{"formula": "zircon-type ZrSiO4", "case": "P-on-Si substitution (PSi), charge -1, atom: O with 1 P at 1.56 Å and 2 Zr at 2.22 to 2.26 Å, 1.6 Å from the defect", "xc": "HSE06 ΔSCF on r²SCAN geometries", "remark": "such values missed their lab check", "O 1s core-electron binding energy shift (ΔCEBE) relative to the pristine lattice [eV]": 0.25}
{"formula": "m-ZrO2", "case": "N–Hf defect pair (NO–HfZr), charge -1, on the O site with 4 Zr at 2.15 to 2.27 Å, atom: O with 2 Zr at 2.05 to 2.14 Å and 1 Hf at 2.11 Å, 2.1 Å from the defect", "xc": "HSE06 ΔSCF on r²SCAN geometries", "remark": "such values missed their lab check", "O 1s BE shift referenced to the same crystallographic site in the pristine host [eV]": -0.31, "O 1s BE shift referenced to the mean over O sites in the pristine host [eV]": -0.56}
{"formula": "amorphous Al2O3 capacitor with Mo(110) electrodes and 6.2 excess O atoms per nm²", "case": "O atom (bonded to 3 Al at 1.76 to 1.94 Å; 2.7 Å from the defect's centre; 3.6 Å into the amorphous Al2O3 from the electrode's outer plane) at interstitial Cl (2.2 Å into the amorphous Al2O3 from the electrode's outer plane) in a stack", "xc": "r²SCAN ΔSCF", "remark": "atoms' shifts narrowly missed their lab check; one small model of the interface; the stack has a lower, rebuilt form; includes a wider rearrangement of the stack", "O 1s chemical shift relative to the same atom in the absence of the defect [eV]": -0.89}
{"formula": "alpha-Al2O3", "sg": "R-3c, #167", "case": "La–La defect pair (LaAl–LaAl), charge 0, atom: O with 4 Al at 1.89 to 2.12 Å and 1 La at 2.85 Å, 2.8 Å from the defect", "xc": "HSE06 ΔSCF on r²SCAN geometries", "remark": "such values missed their lab check", "O 1s core-electron binding energy shift (ΔCEBE) relative to the pristine lattice [eV]": 0.29}